{"formula": "In4AlGaN6", "sg": "Pm, no. 6", "xc": "SevenNet-0 (machine-learned potential)", "mean atomic volume [A^3/atom]": 14.4}
{"formula": "CaGaP", "sg": "P4/nmm, no. 129", "xc": "DFT-r2SCAN", "mean atomic volume [A^3/atom]": 23.4}
{"formula": "MgCdS2", "sg": "R3m", "xc": "PET-OMAD-S (machine-learned potential)", "mean atomic volume [A^3/atom]": 23.6}
{"formula": "VSeTe", "sg": "C2/m", "xc": "PET-OMat-S (machine-learned potential)", "remark": "doubtful: it relaxed to a cell whose proportions differ from the given one's by over 8%", "mean atomic volume [A^3/atom]": 26.7}
{"formula": "Ir2CdGa", "sg": "P4/mmm", "xc": "DFT-r2SCAN", "mean atomic volume [A^3/atom]": 15.2}
{"formula": "Hf6NiGe2", "sg": "P-62m", "xc": "DFT-HSE06", "mean atomic volume [A^3/atom]": 19.1}
{"formula": "Hf4RhZn", "sg": "P4/mmm, no. 123", "case": "biaxial ε∥ = +1%, (001) plane", "xc": "DFT-r2SCAN", "mean atomic volume [A^3/atom]": 19.2}
{"formula": "AsTe", "sg": "I4/mmm, no. 139", "xc": "HSEsol", "mean atomic volume [A^3/atom]": 26.1}